Simulation summary

| Compound | Case | Functional | Remark | Result |
|---|---|---|---|---|
| (CH₃)₃CNH₂* dissociation to CH₃C(CH₂)(CH₃)NH₂* + H* at the (111) surface of rhodium | - | harmonic transition-state theory on rev-vdW-DF2 | this method missed its lab check on barriers | base-10 logarithm of the forward reaction rate constant in s⁻¹ at 200 °C 6.9; base-10 logarithm of the forward reaction rate constant in s⁻¹ at 300 °C 7.9; base-10 logarithm of the forward reaction rate constant in s⁻¹ at 400 °C 8.6; common logarithm of the rate constant of the back reaction in s⁻¹ per site, at 300 °C and unit coverages 7.4; log10 of the reactive uptake coefficient per gas-surface collision at T = 300 °C 0.0 |
| the reaction CH3N(C)CHCH* → CH3N(C)CHC* + H* on Al/Co-terminated CoAl(110) | - | harmonic transition-state theory on r2SCAN+rVV10//rev-vdW-DF2 | the same calculation in rev-vdW-DF2 missed its lab check on barriers; the energy of spin polarization is rev-vdW-DF2's; the program warned about an electronic state; the slab's lower magnetic state isn't used | base-10 logarithm of the forward reaction rate constant in s⁻¹ at 200 °C 11.2; base-10 logarithm of the forward reaction rate constant in s⁻¹ at 300 °C 11.6; base-10 logarithm of the forward reaction rate constant in s⁻¹ at 400 °C 11.9; common logarithm of the rate constant of the back reaction in s⁻¹ per site, at 300 °C and unit coverages 7.2 |
| elementary step Ti(NH₂)I₄* → TiI₄* + NH₂* on TiN(100) with mixed N/Ti termination | - | harmonic transition-state theory on r2SCAN+rVV10//rev-vdW-DF2 | the same calculation in rev-vdW-DF2 missed its lab check on barriers | base-10 logarithm of the forward reaction rate constant in s⁻¹ at 200 °C -2.5; base-10 logarithm of the forward reaction rate constant in s⁻¹ at 300 °C 0.6; base-10 logarithm of the forward reaction rate constant in s⁻¹ at 400 °C 2.8 |
| MoCl₂* → MoCl* + Cl* on Mo(110) with 7.1 × 10¹⁴ Cl atoms/cm² present beforehand | 1.12 nm² of surface per periodic cell | harmonic transition-state theory on rev-vdW-DF2 | this method missed its lab check on clean surfaces' barriers; the layer rearranges into a higher form than its reference, and a lower one may exist; the saddle has no imaginary mode on a rigid slab | base-10 logarithm of the forward reaction rate constant in s⁻¹ at 200 °C 6.6; base-10 logarithm of the forward reaction rate constant in s⁻¹ at 300 °C 7.6; base-10 logarithm of the forward reaction rate constant in s⁻¹ at 400 °C 8.3; common logarithm of the rate constant of the back reaction in s⁻¹ per site, at 300 °C and unit coverages 7.6 |
| the reaction cyclo[CCH(O)CH2CH2CCHCH2CH2]* + O* → cyclo[CCH(O)CH2CH2CCHCH2CH]* + OH* on Ir(111) | - | harmonic transition-state theory on rev-vdW-DF2 | this method missed its lab check on barriers | common logarithm of the rate constant of the forward reaction in s⁻¹ per site, at 200 °C and unit coverages 4.3; common logarithm of the rate constant of the forward reaction in s⁻¹ per site, at 300 °C and unit coverages 5.9; common logarithm of the rate constant of the forward reaction in s⁻¹ per site, at 400 °C and unit coverages 7.0; common logarithm of the rate constant of the back reaction in s⁻¹ per site, at 300 °C and unit coverages 2.6 |
| CH₃C(C)CH₂_ads → CH₃C(C)CH_ads + H_ads on aluminum-terminated RuAl(100) | - | harmonic transition-state theory on RPBE//rev-vdW-DF2 | - | base-10 logarithm of the forward reaction rate constant in s⁻¹ at 200 °C -0.1; base-10 logarithm of the forward reaction rate constant in s⁻¹ at 300 °C 2.3; base-10 logarithm of the forward reaction rate constant in s⁻¹ at 400 °C 3.9; common logarithm of the rate constant of the back reaction in s⁻¹ per site, at 300 °C and unit coverages 4.8 |
| CH₃C(O)CH₂O* dissociation to CH₃C(CH₂)O* + O* at the (111) surface of copper | - | harmonic transition-state theory on r2SCAN+rVV10//rev-vdW-DF2 | the same calculation in rev-vdW-DF2 missed its lab check on barriers | base-10 logarithm of the forward reaction rate constant in s⁻¹ at 200 °C 1.9; base-10 logarithm of the forward reaction rate constant in s⁻¹ at 300 °C 3.7; base-10 logarithm of the forward reaction rate constant in s⁻¹ at 400 °C 5.0; common logarithm of the rate constant of the back reaction in s⁻¹ per site, at 300 °C and unit coverages 3.9 |
| SiHI₂_ads → SiI₂_ads + H_ads on silicon-terminated NbSi₂(10-12) | - | harmonic transition-state theory on RPBE//rev-vdW-DF2 | - | base-10 logarithm of the forward reaction rate constant in s⁻¹ at 200 °C 10.9; base-10 logarithm of the forward reaction rate constant in s⁻¹ at 300 °C 11.2; base-10 logarithm of the forward reaction rate constant in s⁻¹ at 400 °C 11.5 |
| surface reaction CH₃CH₂CH₂* → CH₃CH₂CH* + H* on the Si-terminated PtSi(011) surface (axes b < a < c) | - | harmonic transition-state theory on RPBE//rev-vdW-DF2 | the barrier may be too low, as DFT didn't follow the whole path | base-10 logarithm of the forward reaction rate constant in s⁻¹ at 200 °C -7.3; base-10 logarithm of the forward reaction rate constant in s⁻¹ at 300 °C -3.9; base-10 logarithm of the forward reaction rate constant in s⁻¹ at 400 °C -1.4; common logarithm of the rate constant of the back reaction in s⁻¹ per site, at 300 °C and unit coverages 4.1 |
| reaction H2* → 2 H* on Si-terminated CoSi2(111) precovered with 2.0 Co(Cp) per nm² | 1.49 nm² of surface per periodic cell | harmonic transition-state theory on RPBE//rev-vdW-DF2 | - | base-10 logarithm of the forward reaction rate constant in s⁻¹ at 200 °C 0.3; base-10 logarithm of the forward reaction rate constant in s⁻¹ at 300 °C 2.2; base-10 logarithm of the forward reaction rate constant in s⁻¹ at 400 °C 3.5; common logarithm of the rate constant of the back reaction in s⁻¹ per site, at 300 °C and unit coverages 1.7; log10 of the unblocked reaction probability per gas-surface encounter at 300 °C (no blocking by the layer) -11.5 |
| reaction Al(N(CH3)2)(Me-amd)* → Al(N(CH3)2)* + Me-amd* on Al-terminated θ-CuAl2(001) | Me-amd: N,N'-dimethylacetamidinate | harmonic transition-state theory on optB88-vdW//rev-vdW-DF2 | the same calculation in rev-vdW-DF2 missed its lab check on barriers | base-10 logarithm of the forward reaction rate constant in s⁻¹ at 200 °C 5.3; base-10 logarithm of the forward reaction rate constant in s⁻¹ at 300 °C 6.7; base-10 logarithm of the forward reaction rate constant in s⁻¹ at 400 °C 7.8; common logarithm of the rate constant of the back reaction in s⁻¹ per site, at 300 °C and unit coverages 4.9 |
| SiF₃* dissociation into SiF₂* and F* on the Si-terminated C49-TiSi₂(021) surface (a < c < b) | - | harmonic transition-state theory on r2SCAN+rVV10//rev-vdW-DF2 | the same calculation in rev-vdW-DF2 missed its lab check on barriers | base-10 logarithm of the forward reaction rate constant in s⁻¹ at 200 °C 3.2; base-10 logarithm of the forward reaction rate constant in s⁻¹ at 300 °C 4.8; base-10 logarithm of the forward reaction rate constant in s⁻¹ at 400 °C 5.9; common logarithm of the rate constant of the back reaction in s⁻¹ per site, at 300 °C and unit coverages 5.9 |
| transfer of one N(CH₃)₂ ligand from adsorbed Al(N(CH₃)₂)2 to the Al/Ir-terminated IrAl(110) surface to leave adsorbed Al(N(CH₃)₂) | - | harmonic transition-state theory on RPBE//rev-vdW-DF2 | - | base-10 logarithm of the forward reaction rate constant in s⁻¹ at 200 °C 5.7; base-10 logarithm of the forward reaction rate constant in s⁻¹ at 300 °C 7.2; base-10 logarithm of the forward reaction rate constant in s⁻¹ at 400 °C 8.2; common logarithm of the rate constant of the back reaction in s⁻¹ per site, at 300 °C and unit coverages 8.4 |
| the reaction CH2C(CH)N* → CH2C(C)N* + H* on Si-terminated hexagonal MoSi2(10-11) | - | harmonic transition-state theory on rev-vdW-DF2 | this method missed its lab check on barriers; the surface itself rearranges; the barrier may be far too high, as the path may not begin at the reactant's lowest pose | base-10 logarithm of the forward reaction rate constant in s⁻¹ at 200 °C 4.5; base-10 logarithm of the forward reaction rate constant in s⁻¹ at 300 °C 6.0; base-10 logarithm of the forward reaction rate constant in s⁻¹ at 400 °C 7.1; common logarithm of the rate constant of the back reaction in s⁻¹ per site, at 300 °C and unit coverages 7.6 |
| H* + MoCl₂* → HCl* + MoCl* on Si-terminated Mo₃Si(110) | - | harmonic transition-state theory on r2SCAN+rVV10//rev-vdW-DF2 | the same calculation in rev-vdW-DF2 missed its lab check on barriers | common logarithm of the rate constant of the forward reaction in s⁻¹ per site, at 200 °C and unit coverages 2.2; common logarithm of the rate constant of the forward reaction in s⁻¹ per site, at 300 °C and unit coverages 4.3; common logarithm of the rate constant of the forward reaction in s⁻¹ per site, at 400 °C and unit coverages 5.8; common logarithm of the rate constant of the back reaction in s⁻¹ per site, at 300 °C and unit coverages 12.3 |
| Ta(NH₂)I* → Ta(NH₂)* + I* on the N-terminated ε-TaN(10-11) surface | - | harmonic transition-state theory on optB88-vdW//rev-vdW-DF2 | the same calculation in rev-vdW-DF2 missed its lab check on barriers | base-10 logarithm of the forward reaction rate constant in s⁻¹ at 200 °C 11.3; base-10 logarithm of the forward reaction rate constant in s⁻¹ at 300 °C 11.5; base-10 logarithm of the forward reaction rate constant in s⁻¹ at 400 °C 11.7; common logarithm of the rate constant of the back reaction in s⁻¹ per site, at 300 °C and unit coverages 11.6 |
| elementary step *RuO → *Ru + *O on Ru(10-15) | - | harmonic transition-state theory on optB88-vdW//rev-vdW-DF2 | the same calculation in rev-vdW-DF2 missed its lab check on barriers | base-10 logarithm of the forward reaction rate constant in s⁻¹ at 200 °C 5.0; base-10 logarithm of the forward reaction rate constant in s⁻¹ at 300 °C 6.4; base-10 logarithm of the forward reaction rate constant in s⁻¹ at 400 °C 7.4; common logarithm of the rate constant of the back reaction in s⁻¹ per site, at 300 °C and unit coverages 5.7 |
| reaction Ta((CH3)3CN)(N(CH3)2)* → Ta((CH3)3CN)* + N(CH3)2* on Al-terminated Al3Ta(110) | - | harmonic transition-state theory on optB88-vdW//rev-vdW-DF2 | the same calculation in rev-vdW-DF2 missed its lab check on barriers; an earlier saddle may be higher | base-10 logarithm of the forward reaction rate constant in s⁻¹ at 200 °C 1.5; base-10 logarithm of the forward reaction rate constant in s⁻¹ at 300 °C 3.5; base-10 logarithm of the forward reaction rate constant in s⁻¹ at 400 °C 4.8; common logarithm of the rate constant of the back reaction in s⁻¹ per site, at 300 °C and unit coverages 9.5 |
| RhH* → Rh* + H* on the Al,Rh-terminated (110) face of RhAl | - | harmonic transition-state theory on rev-vdW-DF2 | this method missed its lab check on barriers | base-10 logarithm of the forward reaction rate constant in s⁻¹ at 200 °C 11.6; base-10 logarithm of the forward reaction rate constant in s⁻¹ at 300 °C 11.9; base-10 logarithm of the forward reaction rate constant in s⁻¹ at 400 °C 12.1; common logarithm of the rate constant of the back reaction in s⁻¹ per site, at 300 °C and unit coverages 11.9 |
| reaction Al(CH3)(Cp)* → Al(Cp)* + CH3* on Al/Sc-terminated Al3Sc(111) | - | harmonic transition-state theory on RPBE//rev-vdW-DF2 | - | base-10 logarithm of the forward reaction rate constant in s⁻¹ at 200 °C 6.0; base-10 logarithm of the forward reaction rate constant in s⁻¹ at 300 °C 7.2; base-10 logarithm of the forward reaction rate constant in s⁻¹ at 400 °C 8.0; common logarithm of the rate constant of the back reaction in s⁻¹ per site, at 300 °C and unit coverages 4.2 |
| the reaction SiCl2N(CH3)2* → N(CH3)2* + SiCl2* on Ru/Si-terminated CsCl-type RuSi(110) | - | harmonic transition-state theory on optB88-vdW//rev-vdW-DF2 | the same calculation in rev-vdW-DF2 missed its lab check on barriers | base-10 logarithm of the forward reaction rate constant in s⁻¹ at 200 °C 4.9; base-10 logarithm of the forward reaction rate constant in s⁻¹ at 300 °C 6.5; base-10 logarithm of the forward reaction rate constant in s⁻¹ at 400 °C 7.6; common logarithm of the rate constant of the back reaction in s⁻¹ per site, at 300 °C and unit coverages 11.4 |
| adsorbed HI + adsorbed O → adsorbed OH + adsorbed I over W(110) | - | harmonic transition-state theory on optB88-vdW//rev-vdW-DF2 | the same calculation in rev-vdW-DF2 missed its lab check on barriers | common logarithm of the rate constant of the forward reaction in s⁻¹ per site, at 200 °C and unit coverages 11.0; common logarithm of the rate constant of the forward reaction in s⁻¹ per site, at 300 °C and unit coverages 11.3; common logarithm of the rate constant of the forward reaction in s⁻¹ per site, at 400 °C and unit coverages 11.5; common logarithm of the rate constant of the back reaction in s⁻¹ per site, at 300 °C and unit coverages 3.0 |
| the reaction N(CH3)3* → CH3N(CH2)CH3* + H* on Pt(111) | - | harmonic transition-state theory on RPBE//rev-vdW-DF2 | - | base-10 logarithm of the forward reaction rate constant in s⁻¹ at 200 °C 11.1; base-10 logarithm of the forward reaction rate constant in s⁻¹ at 300 °C 11.8; base-10 logarithm of the forward reaction rate constant in s⁻¹ at 400 °C 12.3; common logarithm of the rate constant of the back reaction in s⁻¹ per site, at 300 °C and unit coverages 11.1; log10 of the reactive uptake coefficient per gas-surface collision at T = 300 °C -4.6 |
| dissociation of adsorbed SiCl₂N(CH₃)₂ into adsorbed SiClN(CH₃)₂ and an adsorbed Cl atom on Si-terminated MnP-type RhSi(011) (axes b < a < c) | - | harmonic transition-state theory on rev-vdW-DF2 | this method missed its lab check on barriers | base-10 logarithm of the forward reaction rate constant in s⁻¹ at 200 °C 10.6; base-10 logarithm of the forward reaction rate constant in s⁻¹ at 300 °C 11.0; base-10 logarithm of the forward reaction rate constant in s⁻¹ at 400 °C 11.3; common logarithm of the rate constant of the back reaction in s⁻¹ per site, at 300 °C and unit coverages 6.9 |
| CH₃Cl* dissociation to CH₃* + Cl* at the (111) surface of nickel | - | harmonic transition-state theory on rev-vdW-DF2 | this method missed its lab check on barriers | base-10 logarithm of the forward reaction rate constant in s⁻¹ at 200 °C 8.1; base-10 logarithm of the forward reaction rate constant in s⁻¹ at 300 °C 9.1; base-10 logarithm of the forward reaction rate constant in s⁻¹ at 400 °C 9.8; common logarithm of the rate constant of the back reaction in s⁻¹ per site, at 300 °C and unit coverages -3.1; log10 of the reactive uptake coefficient per gas-surface collision at T = 300 °C -2.0 |
| dissociation of adsorbed CH₃C(N)NC(CH₂)CH₂ into adsorbed CH₂C(CH₂)NC(CH₂)N and an adsorbed H atom on Ni-terminated δ-Ni₂Si(100) (axes b < a < c) | - | harmonic transition-state theory on optB88-vdW//rev-vdW-DF2 | the same calculation in rev-vdW-DF2 missed its lab check on barriers | base-10 logarithm of the forward reaction rate constant in s⁻¹ at 200 °C 1.2; base-10 logarithm of the forward reaction rate constant in s⁻¹ at 300 °C 3.1; base-10 logarithm of the forward reaction rate constant in s⁻¹ at 400 °C 4.4; common logarithm of the rate constant of the back reaction in s⁻¹ per site, at 300 °C and unit coverages 10.6 |
| the reaction CHCHCHCHCH* → CHCHCHCCH* + H* on Ni/Si-terminated NiSi(010) (axes b < a < c) | - | harmonic transition-state theory on r2SCAN+rVV10//rev-vdW-DF2 | the same calculation in rev-vdW-DF2 missed its lab check on barriers; the surface itself rearranges | base-10 logarithm of the forward reaction rate constant in s⁻¹ at 200 °C 1.9; base-10 logarithm of the forward reaction rate constant in s⁻¹ at 300 °C 4.0; base-10 logarithm of the forward reaction rate constant in s⁻¹ at 400 °C 5.5 |
| hydrogen transfer from adsorbed SiHN(CH₃)₂ to the Si-terminated HfSi(210) surface (b < c < a setting) to form adsorbed SiN(CH₃)₂ | - | harmonic transition-state theory on RPBE//rev-vdW-DF2 | - | base-10 logarithm of the forward reaction rate constant in s⁻¹ at 200 °C 6.9; base-10 logarithm of the forward reaction rate constant in s⁻¹ at 300 °C 8.0; base-10 logarithm of the forward reaction rate constant in s⁻¹ at 400 °C 8.8; common logarithm of the rate constant of the back reaction in s⁻¹ per site, at 300 °C and unit coverages 10.6 |